Q: What does r2SCAN meta-GGA give for NiCr2Se2S2 (C2/m)?
A: The largest local moment is 2.81 μ_B, the μ0M is 0.00 T and the E(lowest non-FM order) − E(FM) is -52.2 meV per magnetic atom.

Q: What does r2SCAN+U give for MgMn2F6 (R3)?
A: The largest local moment is 4.27 μ_B, the μ0M is 0.00 T and the E(lowest non-FM order) − E(FM) is -16 meV per magnetic atom.